rev-vdW-DF2 run on rhombohedral SnSb₂Te₄ (space group R3̄m), ultrathin sheet, 1 monolayer finished: formation energy = -0.13 eV/atom
LDA run on monoclinic ordered BiSbSe₀.₅Te₂.₅ (space group Pm) finished: formation energy = -0.17 eV/atom
SevenNet-l3i5 (machine-learned potential) run on trigonal Ti₃CN₂ (space group P3̄m1) finished: formation energy = -1.50 eV/atom
MACE-MPA-0 (machine-learned potential) run on orthorhombic TiRuNb₂O₈ (space group C222) finished: formation energy = -2.39 eV/atom
PBE+D3 run on monoclinic ordered In₀.₇₅Ga₀.₂₅Se₀.₂₅S₀.₇₅ (space group Pm) (remark: doubtful: it includes the strain energy of another functional's geometry) finished: formation energy = -0.59 eV/atom
revPBE run on hexagonal WAl₅ (space group P6₃22) (remark: doubtful: it includes the strain energy of another functional's geometry) finished: formation energy = -0.16 eV/atom
PBEsol run on tetragonal YRu₂Si₂ (space group I4/mmm) finished: formation energy = -0.92 eV/atom
PBEsol run on hexagonal ordered SrAl₀.₇₅Ga₀.₂₅Ge (space group P6̄m2) finished: formation energy = -0.51 eV/atom
PBEsol run on monoclinic ordered CsMgBr₀.₅ClI₁.₅ (space group Pm) finished: formation energy = -1.70 eV/atom
SevenNet-l3i5 (machine-learned potential) run on monoclinic PtAu₃ (space group C2/m) finished: formation energy = 0.03 eV/atom
PBEsol run on In3AlGaAs5 (space group Cm) finished: formation energy = -0.26 eV/atom
PBEsol run on chalcopyrite LiGaTe₂ finished: formation energy = -0.58 eV/atom
r2SCAN run on TeCrO6 (space group Pm) (remark: doubtful: it includes the strain energy of another functional's geometry) finished: formation energy = -1.10 eV/atom
PBE run on trigonal Al₅GaAs₆ (space group P31m) finished: formation energy = -0.46 eV/atom
PBEsol+D3(BJ) run on berndtite (SnS₂) (space group P3̄m1), ultrathin sheet, 1 monolayer finished: formation energy = -0.49 eV/atom
SevenNet-l3i5 (machine-learned potential) run on orthorhombic PtNiSi₂ (space group Pmn2₁) finished: formation energy = -0.60 eV/atom
PBEsol run on hexagonal TaMoN₂ (space group P6̄) finished: formation energy = -0.79 eV/atom
PBEsol run on monoclinic ordered Mg₀.₅Cd₀.₅Se₀.₅S₀.₅ (space group Cm) finished: formation energy = -0.96 eV/atom
PBE+D3(BJ) run on orthorhombic SrHfTe₆ (space group Amm2) finished: formation energy = -0.65 eV/atom
PBE run on orthorhombic ordered W₀.₅Mo₀.₅Si₂ (space group Cmmm) finished: formation energy = -0.41 eV/atom
MACE-MPA-0 (machine-learned potential) run on orthorhombic CoNiGe₂ (space group Pmc2₁) finished: formation energy = -0.28 eV/atom
r2SCAN+rVV10 run on TaReS4 (space group Pm), sheet, 1 layer (remark: doubtful: it includes the strain energy of another functional's geometry) finished: formation energy = -1.00 eV/atom
SevenNet-l3i5 (machine-learned potential) run on orthorhombic ordered W₀.₅Mo₀.₅S₀.₅Te₁.₅ (space group Pmc2₁), ultrathin sheet, 1 monolayer (remark: doubtful: it includes the strain energy of another functional's geometry) finished: formation energy = -0.32 eV/atom
PBEsol run on hexagonal Sr₂H₃NO₆ (space group P6̄2m) finished: formation energy = -1.68 eV/atom